GGA-PBE run on Hf4Ti4Co7In15 (space group #44) finished: formation energy = -0.08 eV per atom
GGA-PBEsol run on HfZrW2Nb2 (space group #44) finished: density = 12.21 g/cm³, mean distance to the nearest neighbour = 2.848 Å, lattice constant a = 5.372 Å, lattice constant b = 5.446 Å, lattice constant c = 7.651 Å, mean distance from the Nb site to its 6 nearest neighbours = 2.711 Å
HSE06@PBE run on SnSi3Ge4 (space group #115), +0.8% uniaxial deformation along [001] finished: theoretical band gap = 0.82 eV
GGA-PBE run on MnZn4S5 (space group P3m1), P3m1 order with 10% unlike pairs finished: net magnetic moment = 0.50 μB per atom